DFT results

With r2SCAN meta-GGA, we obtain for Li2AgIn2 (space group R3m) (remark: doubtful: the cell and its end members may not have kept one structure) an energy of mixing from Li3In2 and Ag3In2 in the R-3m structure of -42.18 meV/atom.